* Zn<sub>2</sub>Ti<sub>3</sub>O<sub>8</sub> (Cmce, orthorhombic): DD-RSH-CAM with spin-orbit coupling calculated band-gap energy 5.56 eV
* CaMo<sub>4</sub>Au<sub>2</sub> (R-3m, rhombohedral): r2SCAN calculated band-gap energy 0.00 eV